Computed values

When the reactant complex of the gas-phase oxidative addition Rh(acac) + N2H4 → Rh(acac)(NH2)2 (triplet; acac: acetylacetonate) is calculated with r2SCAN-D4//ωB97X-D3(BJ) (remark: not checked against measurements; a ground state's spin is unsure), the enthalpy change from the free reactants at 298 K is -137.1 kJ mol⁻¹.

We ran PW6B95-D3(BJ)//ωB97X-D3(BJ) on the pre-reactive complex in the gas-phase insertion reaction of AlH(CH3)2 with SiCl2 to give Al(SiHCl2)(CH3)2 (singlet) (remark: not checked against measurements) and found that its enthalpy change from the free reactants at 298 K is -78.5 kJ mol⁻¹.

When the post-reaction complex of the ligand exchange Co(CH2CHCH2)(CO)3 + Zn(C2H5)2 → Co(C2H5)(CO)3 + Zn(CH2CHCH2)(C2H5) in the gas phase (singlet) is calculated with PW6B95-D3(BJ)//ωB97X-D3(BJ) (ωB97X-V for some structures) (remark: not checked against measurements), the enthalpy change from the free reactants at 298 K is 31.4 kJ mol⁻¹.

When the reactant-side complex on the gas-phase pathway from HfI4 + Si(OOH)(OSiH3)3 to Hf(OOSi(OSiH3)3)I3 + HI (singlet; second reactant: a molecular model of a hydroperoxide; surface modeled: silica) is calculated with PBE0-D3(BJ)//ωB97X-D3(BJ) (remark: not checked against measurements), the enthalpy change from the free reactants at 298 K is -77.8 kJ mol⁻¹.

When the pre-reaction complex of the gas-phase ligand exchange MoO2Br2 + AlH3 → MoH(O)2Br + AlH2Br (singlet) is calculated with r2SCAN-D4//ωB97X-D3(BJ) (remark: not checked against measurements), the enthalpy change from the free reactants at 298 K is -86.3 kJ mol⁻¹.

When the reactant complex of the gas-phase oxygen transfer CuCl + N2O → CuOCl + N2 (singlet) is calculated with ωB97M-V//ωB97X-D3(BJ) (remark: not checked against measurements), the enthalpy change from the free reactants at 298 K is -85.0 kJ mol⁻¹.

We ran PBE0-D3(BJ)//ωB97X-D3(BJ) on the reactant complex of the gas-phase reaction Al(CH3CH(CH3)O)(CH3)2 + Si(OH)2(OSiH3)2 → Al(OSi(OH)(OSiH3)2)(CH3CH(CH3)O)(CH3) + CH4 (singlet; second reactant: a molecular model of a geminal silanol; surface modeled: silica) (remark: not checked against measurements) and found that its enthalpy change from the free reactants at 298 K is -104.1 kJ mol⁻¹.

We ran PBE0-D3(BJ)//ωB97X-D3(BJ) on the pre-reaction complex for the gas-phase reaction MoOF4 + Si(OH)(OSiH3)3 → MoO(OSi(OSiH3)3)F3 + HF (singlet; second reactant: a molecular model of a lone silanol; surface modeled: silica) (remark: not checked against measurements) and found that its enthalpy change from the free reactants at 298 K is -69.3 kJ mol⁻¹.

We ran PBE0-D3(BJ)//ωB97X-D3(BJ) on the reactant complex of the gas-phase ligand exchange Pt(MeCp)(CH3)3 + AlCl3 → Pt(CH3)3Cl + Al(MeCp)Cl2 (singlet) (remark: not checked against measurements) and found that its enthalpy change from the free reactants at 298 K is -78.4 kJ mol⁻¹.

When the post-reaction complex of the ligand exchange GaF3 + Al(CH3)3 → Ga(CH3)F2 + Al(CH3)2F in the gas phase (singlet) is calculated with PW6B95-D3(BJ)//ωB97X-D3(BJ) (remark: not checked against measurements), the enthalpy change from the free reactants at 298 K is -320.8 kJ mol⁻¹.

When the product adduct of the vapor-phase abstraction step TiI4 + CH3 → TiI3 + CH3I (doublet) is calculated with PBE0-D3(BJ)//ωB97X-D3(BJ) (remark: not checked against measurements), the enthalpy change from the free reactants at 298 K is -74.7 kJ mol⁻¹.

When the product complex of the gas-phase oxygen transfer Ir(EtCp) + N2O → IrO(EtCp) + N2 (triplet) is calculated with PW6B95-D3(BJ)//ωB97X-D3(BJ) (remark: not checked against measurements; strong spin-orbit coupling is left out), the enthalpy change from the free reactants at 298 K is -354.5 kJ mol⁻¹.

When the reactant complex (RC) of the oxidative addition Mo(CO)5(g) + Si2H6(g) → Mo(SiH3)2(CO)5(g) (singlet) is calculated with PBE0-D3(BJ)//ωB97X-D3(BJ) (remark: not checked against measurements), the enthalpy change from the free reactants at 298 K is -86.1 kJ mol⁻¹.

We ran r2SCAN-D4//ωB97X-D3(BJ) on the reactant complex of the gas-phase reaction CoCp(CO) + Si(CH3)(OSiH3)3 → Co(Si(OSiH3)3)(CH3)Cp(CO) (triplet; second reactant: a molecular model of a methyl; surface modeled: a low-k organosilicate) (remark: not checked against measurements) and found that its enthalpy change from the free reactants at 298 K is -34.4 kJ mol⁻¹.

When the post-reaction complex of the ligand exchange TaF5 + SiH2Cl2 → TaClF4 + SiH2ClF in the gas phase (singlet) is calculated with ωB97M-V//ωB97X-D3(BJ) (remark: not checked against measurements), the enthalpy change from the free reactants at 298 K is -49.6 kJ mol⁻¹.

When the complex formed between Si(CH3)3(OCH3) and Si(O)(OSiH3)3 in the gas phase before they react to yield Si(CH3)3(OCH2) and Si(OH)(OSiH3)3 (doublet; second reactant: a molecular model of a non-bridging oxygen, which is an Si-O radical; surface modeled: silica) is calculated with ωB97M-V//ωB97X-D3(BJ) (remark: not checked against measurements), the enthalpy change from the free reactants at 298 K is -42.6 kJ mol⁻¹.

We ran r2SCAN-D4//ωB97X-D3(BJ) on the pre-reactive complex of the abstraction WF5 + H → WF4 + HF in the gas phase (singlet) (remark: not checked against measurements; strong spin-orbit coupling is left out) and found that its enthalpy change from the free reactants at 298 K is -225.5 kJ mol⁻¹.

We ran PW6B95-D3(BJ)//ωB97X-D3(BJ) on an intermediate formed when ScCl3 undergoes gas-phase ligand exchange with AlH(CH3)2 to yield ScHCl2 and Al(CH3)2Cl (singlet, with both the old and the new bonds) (remark: not checked against measurements) and found that its enthalpy change from the free reactants at 298 K is -156.9 kJ mol⁻¹.

When the product complex of the gas-phase silylation Al(CH3)2Cl + Si2H6 → Al(SiH3)(CH3)2 + SiH3Cl (singlet) is calculated with r2SCAN-D4//ωB97X-D3(BJ) (remark: not checked against measurements), the enthalpy change from the free reactants at 298 K is 58.1 kJ mol⁻¹.

When the initial complex formed between SiH2Cl2 and N2H4 in the gas phase before protolytic cleavage to SiHCl2NHNH2 and H2 (singlet) is calculated with PBE0-D3(BJ)//ωB97X-D3(BJ) (remark: not checked against measurements), the enthalpy change from the free reactants at 298 K is -28.9 kJ mol⁻¹.

When the initial complex formed between TiBr4 and HCOOH in the gas phase before protolytic cleavage to Ti(HCOO)Br3 and HBr (singlet) is calculated with PW6B95-D3(BJ)//ωB97X-D3(BJ) (remark: not checked against measurements), the enthalpy change from the free reactants at 298 K is -32.9 kJ mol⁻¹.

We ran r2SCAN-D4//ωB97X-D3(BJ) on the reactant complex (RC) of the oxidative addition PtCl2(CO)(g) + SiH2Cl2(g) → Pt(SiH2Cl)Cl3(CO)(g) (singlet) (remark: not checked against measurements) and found that its enthalpy change from the free reactants at 298 K is -77.5 kJ mol⁻¹.

When the initial complex formed by CuI and Si2H6 en route to Cu(SiH3) and SiH3I via gas-phase silylation (singlet) is calculated with PBE0-D3(BJ)//ωB97X-D3(BJ) (remark: not checked against measurements), the enthalpy change from the free reactants at 298 K is -99.9 kJ mol⁻¹.

We ran r2SCAN-D4//ωB97X-D3(BJ) on the reactant complex of the gas-phase silylation Ni(acac)2 + Si2H6 → Ni(SiH3)(acac) + SiH3OC(CH3)(CHC(CH3)(O)) (triplet; acac: acetylacetonate) (remark: not checked against measurements; a ground state's spin is unsure) and found that its enthalpy change from the free reactants at 298 K is -25.8 kJ mol⁻¹.